Simulation summary

ScSeS (P21), (100) surface, 11.0 Å film by WC (remark: doubtful: the cell's symmetry or starting geometry may have kept it from a lower structure) -> work function Φ 4.28 eV
Ni2Y5Te (Fmmm, no. 69), point defect Se_Te, substitution level 1/4 by vdW-DF-cx -> average DOS within approximately ±0.4 eV of the Fermi level 0.993 states/eV per atom
ZrTa2Si2 (P4/mbm) by r²SCAN -> cell length a 6.877 Å, cell length c 3.486 Å, density 10.26 g cm⁻³, average distance from each atom to its closest neighbor 2.575 Å, minimum nearest-neighbour distance 2.425 Å
Zn2SnGeAs4 (I-4) by BEEF-vdW (remark: doubtful: it includes the strain energy of another functional's geometry) -> ΔHf -0.15 eV per atom
TaSn3S4Se4 (Pm), sheet, 3 layers by DFT-LDA -> work function Φ 5.75 eV
PtSn2HfS8 (P3m1, no. 156), point defect V_Sn^{0} (site 1 of 2), relative to the pure elements, supercell of 36 atoms by r²SCAN (remark: doubtful: it includes the strain energy of another functional's geometry) -> formation enthalpy 3.46 eV
Sr2InNbO6 (P21/c), (010) surface, 8.6 Å film by HSE -> average distance from each atom to its closest neighbor 2.050 Å, film thickness t from the outermost nuclear positions 7.781 Å, minimum nearest-neighbour distance 1.830 Å
Ru2PuSi2 (I4/mmm, no. 139), point defect Sc_Pu, substitution level 1/5 by PET-OMat-S (machine-learned potential) -> ΔE_sub 0.06 eV
Mg2Ca7SN5 (P1, no. 1), dopant pair: middle by r²SCAN (remark: doubtful: the reference from which the result counts may be unsound) -> energy of the pair relative to the two isolated defects 0.687 eV
Al6Pd5(110) slab (C2/m, no. 12), 11.0 Å slab by r2SCAN+rVV10 -> average DOS within approximately ±0.2 eV of the Fermi level 0.424 states/eV per atom
RuMo2Te4(010) slab (P-1, no. 2), 13.9 Å slab by LAK -> VBM depth below vacuum 4.76 eV
SnAg2BeTeS3 (P1, no. 1) by HSE -> E_mix (ref. BeAg2SnS4 and BeAg2SnTe4, both I-4) 22.24 meV/atom